hybrid DFT (HSE06) gives ordered Nb3In0.5Ga0.5 (space group Pm-3) (uniaxial strain ∥ [111]: +2.4%) a calculated band gap E_g of 0.00 eV.
DFT-PBEsol predicts that ordered Al0.25Ga0.75N (space group Amm2) (constrained to the AlIn3N4 lattice) has a calculated band gap E_g of 0.76 eV. In experiments on Al0.25Ga0.75N (alloy, amorphous), the optical gap is 4.1 eV (film, from transmission cutoff near 300 nm, UV-visible transmission).
SCAN gives In6P4AsSb (space group P3m1) (at p = 6 GPa) a calculated band gap E_g of 0.00 eV.
HSE06+D3(BJ) gives HfSbTe4 (space group C2/m) a calculated band gap E_g of 0.00 eV.